1. [Co(C₃H₄N₂)₂(H₂O)₄]²⁺ in aqueous solution, octahedral, quartet, ligand bound by 2 ring N, protonated at ring N ×2; ligand, in any protonation state: pyrazole: ωB97M-V/SMD//B3LYP-D4 with no outer waters lowest Wiberg bond order from Co to the ligand's ring N 0.22, highest Wiberg bond order from Co to the ligand's ring N 0.23, Co–O_w Wiberg bond index (min) 0.13, highest Wiberg bond index (WBI) between Co and a coordinated water molecule 0.15